{"formula": "Zr2WSn", "sg": "F-43m", "xc": "HSE06", "theoretical Eg [eV]": 0.1}
{"formula": "MnRuO4", "sg": "I41md", "xc": "r²SCAN", "ΔEf [eV/atom]": -1.6}
{"formula": "CaPtCd2", "sg": "Cmcm", "xc": "r²SCAN", "elastic shear modulus [GPa]": 22, "modulus of elasticity [GPa]": 61}
{"formula": "Ca4Eu2Mg3", "sg": "I4/mcm", "xc": "PBE", "bulk modulus B [GPa]": 20}
{"formula": "Li2Ti3O6", "sg": "C2", "xc": "r²SCAN", "density [g/cm3]": 4.05, "cohesive energy [eV/atom]": 6.11, "DOS(EF) [per eV per atom]": 0.212}
{"formula": "AgPbSeF", "sg": "P4/nmm", "xc": "r2SCAN+rVV10", "ΔEf [eV/atom]": -1.2}
{"formula": "Y2CuGe6", "sg": "Amm2", "xc": "r²SCAN", "theoretical Eg [eV]": 0.0}
{"formula": "Rb2CuI3", "sg": "Pnma", "xc": "HSEsol", "theoretical Eg [eV]": 3.5}
{"formula": "(HClO)(IClO)", "sg": "P21", "xc": "r2SCAN+D4", "density [g/cm3]": 2.70, "decomposition energy ΔEd (compound minus competing phases) [meV per atom]": 359}
{"formula": "ZrCo2Be", "sg": "R-3m", "xc": "PBE", "ΔEf [eV/atom]": -0.2}
{"formula": "LiZnN (lithium zinc nitride)", "sg": "F-43m", "xc": "r2SCAN+rVV10", "magnetic moment [Bohr magnetons per atom]": 0.0}
{"formula": "Ba2ZnSb2", "sg": "Ibam", "xc": "r2SCAN+rVV10", "theoretical Eg [eV]": 0.6}
{"formula": "Sm3FeO6", "sg": "Cmc21", "xc": "r2SCAN+U", "volume per atom [Å^3/atom]": 14}
{"formula": "LiSrN", "sg": "Pnma", "xc": "r2SCANh", "volume per atom [Å^3/atom]": 16}
{"formula": "AgVCl6", "sg": "R-3", "xc": "HSE06", "theoretical lowest direct bandgap [eV]": 1.20}
{"formula": "LiCuFeF6", "sg": "P42nm", "xc": "r2SCAN+U", "ΔEf [eV/atom]": -2.5}